DFT results

| crystal | case | method | remark | percentage contribution of tungsten to the conduction band minimum (CBM) [%] | CBM spin splitting (minority − majority) [eV] |
|---|---|---|---|---|---|
| W:MgZnO2 (Pmc2₁) at [W] = 6.6×10²⁰ cm⁻³, i.e. 3.12% of the Mg sites | chemically ordered alloy, neutral supercell dopants, host r2SCAN lattice constants, m site symmetry, SOC neglected | DFT-r2SCAN | not checked against measurements; another form is close in energy, and other methods may prefer it | 15 | -0.409 |